a-Y0.6P0.4O1.9 in contact with 4H-SiC by r²SCAN with hybrid band edges (remark: a learned potential made the glass) => valence-edge offset (barrier for holes) 2.56 eV
Fm-3m Co2MnSn(111) on Fm-3m CoSi2(111) by r²SCAN+rVV10 => W_sep 4.10 J m-2, d_min (film–substrate) 2.23 Å, Φ(Co2MnSn) − Φ(CoSi2) -0.969 eV
Zn(0001) on Ta2O5(110) (B-type pentoxide structure) by r²SCAN+rVV10 (remark: this method failed a lab check: a work of adhesion's change between two substrates) => W_sep 0.770 J m-2, interfacial work of adhesion (bounded above by 2γ of the metal) 0.767 J m-2, Young contact angle θY 70.8 °
Zn0.375Mg0.625S/ZnSe on Zn0.375Mg0.625S(001) by HSE06 + SOC => conduction band step from Zn0.375Mg0.625S to ZnSe -0.314 eV, valence band step from ZnSe to Zn0.375Mg0.625S -1.34 eV, computed Eg(Zn0.375Mg0.625S) 3.98 eV, computed Eg(ZnSe) 2.33 eV
hexagonal ScCrC2 in P63/mmc by r²SCAN+rVV10 => bulk modulus 195 GPa
vertical LaOCl/MoTeS heterostructure of monolayers by HSE06 with r²SCAN's spin-orbit shift => computed Eg(MoTeS) 1.49 eV, computed Eg(LaOCl) 5.90 eV
Sn(100)/Sc5Si3(10-10) interface by r²SCAN+rVV10 => W_sep 2.11 J m-2, d_min (film–substrate) 2.78 Å, Φ(Sn) − Φ(Sc5Si3) 0.984 eV
ThO2(111)/Al4C3(0001) interface by r²SCAN+rVV10 => W_sep 0.658 J m-2, d_min (film–substrate) 1.93 Å, interface dipole potential -0.456 eV
vertical MoSi2N4/BiTeCl heterostructure of monolayers by HSE06 with r²SCAN's spin-orbit shift => computed Eg(MoSi2N4) 2.40 eV
F-43m HfPdSn(110) on P21/c SrNb2O6(010), fit 2 by r²SCAN+rVV10 with HSE06 band edges => valence band step from SrNb2O6 to HfPdSn 3.94 eV, conduction band step from SrNb2O6 to HfPdSn 0.00802 eV
Pnnm NiSb2(101) on Fm-3m TaN(100) by r²SCAN+rVV10 => W_sep 1.72 J m-2, d_min (film–substrate) 2.83 Å, Φ(NiSb2) − Φ(TaN) 1.68 eV
orthorhombic Mn2FeGe3 in Cmmm by r²SCAN => ρ 7.14 g/cm³, signed distance to the hull of all other phases (positive above) 54 meV per atom, cohesive energy Ec 3.87 eV atom⁻¹, electronic DOS g(EF) 0.38 per eV per atom
Cs2ZrCl6(110) on PbSe(110) by r²SCAN+rVV10 with HSE06 band edges => valence band step from PbSe to Cs2ZrCl6 -3.64 eV, conduction band step from PbSe to Cs2ZrCl6 0.968 eV
Sc2TeS in R3m by r²SCAN => bulk modulus 86 GPa
YN(100) on WSe2(0001) by r²SCAN+rVV10 with HSE06 band edges => valence band step from WSe2 to YN 0.800 eV, conduction band step from WSe2 to YN 0.449 eV
ZnAl2O4(110) on ZnSe(110) by r²SCAN+rVV10 with HSE06 band edges => valence band step from ZnSe to ZnAl2O4 -2.63 eV, conduction band step from ZnSe to ZnAl2O4 1.07 eV